First-principles data

monoclinic NbWS4 (space group No. 10) by rev-vdW-DF2 (remark: doubtful: the result may have an error that comes from the set-up or the analysis) => spectral reflectance at 589 nm 24.99 %, refractive index at a wavelength of 589 nm 1.785, extinction coefficient k at 589 nm 1.327
tetragonal K2MnCl4Br2 (space group No. 139), +2.4% uniaxial deformation along [001], cell otherwise fixed by WC => total magnetic moment per atom 0.3 Bohr magnetons per atom
orthorhombic Mn3Al2B2 (space group No. 65), ↑↓↑↓ spin stacking of (100) planes by LDA => electronic DOS in a window of about ±0.4 eV centered on the Fermi energy 0.715 states/eV per atom, largest on-site spin moment 1.626 μ_B
rhombohedral C5N4 (space group No. 161), P = 1 GPa by rev-vdW-DF2 (remark: doubtful) => directionally averaged hole effective mass (harmonic mean) 2.800 m0
monoclinic Cu2CdSiO2Te2 (space group No. 5) by HSE12 => theoretical direct band gap 2.009 eV, median optical transition energy 5.538 eV
SnGe (space group C2/m), -0.8% biaxial strain in the (001) plane by GFN1-xTB (tight binding) => strain energy 0.994 meV atom⁻¹, average in-plane stress (σxx + σyy)/2 (tensile > 0) -0.757 GPa
tetragonal La5Ag4Sn (space group No. 123), [110]–[001] shear strain: +1.12% by PET-OMat-S (machine-learned potential) => strain energy 0.224 meV atom⁻¹, shearing stress (τ) 0.221 GPa
cubic CaGeSe2 (space group No. 227) by LDA => directionally averaged hole effective mass (harmonic mean) 0.862 m0, GH 38.88 GPa, Young's modulus (Voigt–Reuss–Hill average) 96.71 GPa, elastic constant C11 158.3 GPa, elastic constant C12 15.23 GPa
rhombohedral Zr4NbC3N2 (space group No. 166) by SevenNet-0 (machine-learned potential) => bulk modulus 260 GPa
HfZrInAl (space group P4mm) by HSE06 => ΔEf -0.4 eV atom⁻¹
β-Y2NCl3 by r²SCAN => shortest N–neighbor distance in the first coordination shell 2.235 Å, first-shell N bond distance (max.) 2.290 Å
monoclinic Hf2IrSi2 (space group No. 12), P = 4 GPa by r²SCAN => electronic DOS in a window of about ±0.2 eV centered on the Fermi energy 0.416 states/eV per atom
rhombohedral Mg3Pt2In2 (space group No. 166), same cell size and shape as Mg3Ni2In2 by PBEsol => electronic DOS in a window of about ±0.2 eV centered on the Fermi energy 0.271 states/eV per atom, GH 35.93 GPa, Young's modulus (Voigt–Reuss–Hill average) 99.11 GPa, elastic constant C11 238.6 GPa, elastic constant C12 187.1 GPa, elastic constant C13 67.07 GPa
trigonal PtNiCu2Al6 (space group No. 156), +1% (0001) biaxial strain by r²SCAN => (0001) out-of-plane strain -0.400 %
tetragonal Ba2Sr2Zn (space group No. 139), uniaxial strain ε = +2.25% along [100] by LDA => electronic DOS in a window of about ±0.2 eV centered on the Fermi energy 1.228 states/eV per atom
triclinic C20H16Br2 (space group No. 2), P = 1.5 GPa by HSE06+D3 => conduction-band effective mass 1.46 m0
tetragonal Sc2CS (space group No. 115) by PBEsol (remark: without LO-TO splitting) => top zone-centre optical mode 555 cm-1
La4AsP2Se (space group P2/m) by HSE06 => elastic-constant Debye temperature TD 310.9 K
Be2Mg3Se2Te3 (space group R3m), +1% biaxial strain in the (0001) plane by HSE06 => lattice parameter along the a axis 4.202 Å, lattice parameter c 52.11 Å, ρ 3.949 g/cm³, average nearest-neighbor distance 2.509 Å, shortest Te–neighbor distance in the first coordination shell 2.412 Å, first-shell Te bond distance (max.) 2.787 Å
monoclinic Pb3SnTeSSe2 (space group No. 12) by SOGGA (remark: doubtful: it includes the strain energy of another functional's geometry) => ΔEf -0.4 eV atom⁻¹
orthorhombic V2IrRh (space group No. 65), [100]–[001] shear strain: +3.6% by PBEsol => electronic DOS in a window of about ±0.2 eV centered on the Fermi energy 0.759 states/eV per atom, strain energy 4.196 meV atom⁻¹, shearing stress (τ) 2.829 GPa
beta-Zn2V2O7 by GLLB-SC (remark: doubtful) => conduction-band effective mass 2.14 m0
SbAs3Se6 (space group P21/m), -0.8% uniaxial strain along [100] by HSE06+D3 => first-shell Sb bond distance (max.) 2.662 Å, mean strain normal to the load axis 0.287 %
cubic TaCu3 (space group No. 225) by PET-OMAD-S (machine-learned potential) => GH 35.02 GPa, Young's modulus (Voigt–Reuss–Hill average) 98.52 GPa, elastic constant C11 269.2 GPa, elastic constant C12 86.25 GPa, elastic constant C13 172.3 GPa, elastic constant C33 184.8 GPa